According to TASK, extra O atom at an interstitial site near the amorphous HfO₂/amorphous In₃GaZn₂O₈ interface (d = 1.4 Å from interface 2 (a-HfO₂ side), Hf_2O_1 neighbour shell at q = 0, Hf_2Zn_1 at q = -2) (remark: one site in one model; the defect moves or rebonds away from this site; not converged with the cell's size; the same calculation in HSE06 missed its lab check) has a transition level above valence band of amorphous In3GaZn2O8 (0/-2) of 0.75 eV.